First-principles data

When rutile TiO$_{2}$ codoped with 1 Dy_Ti and 1 F_O per 16 f.u. (lowest-energy config. found, stress = 0, SG Cm) is calculated with r²SCAN+rVV10 (remark: not checked against measurements; the rutile cell can't hold a distortion that may lower it), the average Ti bond length is 1.947 angstrom, the length of the shortest bond to any titanium atom is 1.825 angstrom, the effective coordination number (ECN) of titanium is 5.7, the largest Ti displacement magnitude u$_{max}$ from ideal positions is 0.16 angstrom, the average Dy bond length is 2.191 angstrom and the length of the shortest bond to any dysprosium atom is 2.163 angstrom.
When an extra W atom in amorphous GeS2 (charge +2, Fermi level at mid-gap, mean over cells' lowest sites) is calculated with DD-PBE0 on r²SCAN geometries (remark: not checked against measurements; a learned potential made the glass; the guest binds to a flaw of the glass in some cells), the dissolution energy with respect to a free W atom is -7.04 eV.
We ran r²SCAN molecular dynamics on one impact of a neutral 25 eV Ar atom on uncovered Al(111) substrate (incident perpendicular to a 0 K slab, targeted 0.1 Å from the uppermost Al atom, undeflected path passing 0.10 Å from a top Al atom and 1.54 Å from one 2.5 Å below the top, depths positive below and negative above the uppermost host atom) (remark: one trajectory, not a mean) and found that its net potential-energy increase ΔE$_{p}$ after 68.5 fs is 13.31 eV, its net potential-energy increase ΔE$_{p}$ after 111.9 fs is 16.51 eV, its net potential-energy increase ΔE$_{p}$ after 154.7 fs is 11.01 eV, its net potential-energy increase ΔE$_{p}$ after 197.6 fs is 9.63 eV, its net potential-energy increase ΔE$_{p}$ after 256 fs is 6.87 eV and its net potential-energy increase ΔE$_{p}$ after 283.3 fs is 7.48 eV.
We ran DFT-r2SCAN on interstitial Re diffusion in Ta$_{4}$N$_{5}$ (I4/m) and found that its QTAIM charge of Re in the ground-state configuration is 1.01 e, its m_Re, lowest-energy state is 0 μ_B, its ground-state relaxation volume is 6.1 Å³ and its minimum Re-N distance in the ground state is 2.15 angstrom.
When rocksalt-structured GaN with 16.7% of its cation sites taken by Mg and 16.7% by Ge (zero stress, one Ga$_{32}$Mg$_{8}$Ge$_{8}$N$_{48}$ special quasirandom structure (SQS)) is calculated with HSE06 on r²SCAN+rVV10 geometries (remark: this method missed its lab check), the calculated VBM–CBM gap (counting any defect levels) is 2.14 eV.
When an O atom (neighbours Zn at 1.93 Å (which has 4 O), Zn at 2.04 Å (5 O), Zn at 2.05 Å (5 O), Zn at 2.14 Å (5 O); 2.7 Å from the defect) at interstitial H (charge -1; as H on metal; nearest metals Zn at 1.6 Å, Zn at 1.8 Å, Zn at 2.7 Å, Zn at 3.0 Å and Ga at 3.1 Å) in amorphous In-Ga-Zn oxide (In:Ga:Zn = 1:1:4) is calculated with HSE06 on r²SCAN geometries (remark: such values missed their lab check; a learned potential made the glass; usually not the lowest form at this charge), the ¹⁷O quadrupole coupling constant (C_Q) is 2.75 MHz and the EFG asymmetry parameter η is 0.78.
We ran r²SCAN+rVV10//rev-vdW-DF2 on the reaction Co(Me-amd)* + H* → Co* + HMe-amd* on Co/Si-terminated CoSi2(110) (HMe-amd: N,N'-dimethylacetamidine, Me-amd: N,N'-dimethylacetamidinate) (remark: this method puts whole depositions too far uphill) and found that its reaction energy at infinite separation of the adsorbed species is -0.13 eV.
We ran DFT-r2SCAN on a vacant In site close to the coherent, pseudomorphic In$_{0.5}$Ga$_{0.5}$As/InP(001) interface (d = 2.2 Å from interface 1 into In$_{0.5}$Ga$_{0.5}$As, NN: 4 As) (remark: one site in one model; one charge is only metastable; the defect moves or rebonds away from this site; not converged with the cell's size; the same calculation in HSE06 missed its lab check) and found that its defect transition level (+1/0) above E$_{V}$ of In$_{0.5}$Ga$_{0.5}$As is 0.47 eV.